Calculated properties

1. am-InGaZnO4, Zn atom (bonded to 5 O; 2.66 Å from the defect) at interstitial H (charge +1; as a hydroxyl; nearest metals Ga at 2.5 Å, Zn at 2.6 Å, Zn at 2.7 Å, In at 2.7 Å and Zn at 3.1 Å): LAK on r2SCAN geometries (remark: such values missed their lab check; a learned potential made the glass) C_Q(⁶⁷Zn) 13.9 MHz